silicon-II, (001) plane strained biaxially by +1% by DFT-PBEsol -> strain perpendicular to the (001) plane -1.129 %
W8CoNiSi2 in P422, (001) plane strained biaxially by -1.5% by DFT-PBEsol -> strain perpendicular to the (001) plane 1.220 %
Ba2SnTiO6 in P4/mmm, (001) plane strained biaxially by +1.6% by DFT-PBE -> strain perpendicular to the (001) plane -1.063 %
InAl7N8 in P4/mmm, +3% biaxial strain in the (001) plane by DFT-PBEsol -> strain perpendicular to the (001) plane -2.177 %
Ni6GeSi in P4/mmm, (001) plane strained biaxially by -1.2% by DFT-PBEsol -> strain perpendicular to the (001) plane 1.262 %
Pt2NCl in P-4m2, -1.6% biaxial strain in the (001) plane by DFT-PBEsol -> strain perpendicular to the (001) plane 1.629 %
CdTeMoO6 in P-421m, (001) plane strained biaxially by -1.2% by PBE+D3(BJ) -> strain perpendicular to the (001) plane 0.916 %
CFTSe (Cu2FeSnSe4) in I-42m, (001) plane strained biaxially by +1.5% by DFT-PBEsol -> strain perpendicular to the (001) plane -2.041 %
Mg2Cu5 in I4/mmm, (001) plane strained biaxially by +1.5% by DFT-PBE -> strain perpendicular to the (001) plane -2.098 %
CuInF4 in C2/m, (001) plane strained biaxially by -2.4% by DFT-PBEsol -> strain perpendicular to the (001) plane 1.536 %
TiRh in P4/mmm, (001) plane strained biaxially by +3.6% by DFT-r2SCAN -> strain perpendicular to the (001) plane -5.743 %
GeSi5N8 in I-4, (001) plane strained biaxially by -1.5% by DFT-PBE -> strain perpendicular to the (001) plane 1.613 %
Pb4SnSe5 in I4/mmm, (001) plane strained biaxially by +2.4% by DFT-PBEsol -> strain perpendicular to the (001) plane -0.420 %
Ge5SiN8 in I-4, +2% biaxial strain in the (001) plane by DFT-r2SCAN -> strain perpendicular to the (001) plane -2.129 %
Fe2Co3Ni3 in P4mm, (001) plane strained biaxially by +3% by DFT-PBEsol -> strain perpendicular to the (001) plane -3.661 %
gadolinium cuprate (Gd2CuO4) in I4/mmm, (001) plane strained biaxially by +3% by DFT-PBE -> strain perpendicular to the (001) plane -1.357 %
Nb5Ge3 in I4/mcm, (001) plane strained biaxially by +1% by DFT-r2SCAN -> strain perpendicular to the (001) plane -0.750 %
BaSrZr2O6 in Pmm2, (001) plane strained biaxially by -0.75% by DFT-r2SCAN -> strain perpendicular to the (001) plane 0.522 %
Zn2SSe in P-4m2, +0.5% biaxial strain in the (001) plane by DFT-PBE -> strain perpendicular to the (001) plane -0.570 %
W3MoO12 in P4mm, +1.5% biaxial strain in the (001) plane by DFT-PBEsol -> strain perpendicular to the (001) plane -1.159 %
TlAl2CAs in P4mm, (001) plane strained biaxially by +1% by DFT-PBEsol -> strain perpendicular to the (001) plane -1.054 %
chalcopyrite copper indium diselenide in I-42d, (001) plane strained biaxially by -0.5% by DFT-PBEsol -> strain perpendicular to the (001) plane 0.662 %
SnSi2C3 in I-4m2, (001) plane strained biaxially by +1.2% by DFT-PBEsol -> strain perpendicular to the (001) plane -0.988 %
alpha-stannous oxide, (001) plane strained biaxially by +1.2% by PBE+D3(BJ) -> strain perpendicular to the (001) plane -0.825 %
NbP in I41md, -0.5% biaxial strain in the (001) plane by DFT-PBEsol -> strain perpendicular to the (001) plane 0.630 %
barium iron tantalate (Ba2FeTaO6) in P4/mmm, (001) plane strained biaxially by -1.5% by DFT-PBE (remark: not the ground state) -> strain perpendicular to the (001) plane 1.615 %
CdGa2GeN4 in I-4, -0.75% biaxial strain in the (001) plane by DFT-PBEsol -> strain perpendicular to the (001) plane 0.839 %
zinc(II) oxide (ZnO) in P4/mmm, (001) plane strained biaxially by +2.4% by rVV10 -> strain perpendicular to the (001) plane 0.318 %
Pd3Ni4Ge4Si in I4mm, (001) plane strained biaxially by +2% by DFT-r2SCAN -> strain perpendicular to the (001) plane -1.657 %
EuBi2O4Br in P4/mmm, +1.2% biaxial strain in the (001) plane by DFT-PBE -> strain perpendicular to the (001) plane -0.837 %
HZO (HfZrO4) in P-4m2, (001) plane strained biaxially by -0.8% by DFT-PBE -> strain perpendicular to the (001) plane 0.354 %
RbSr3AsSe2 in P4/mmm, (001) plane strained biaxially by -3% by DFT-r2SCAN -> strain perpendicular to the (001) plane 0.598 %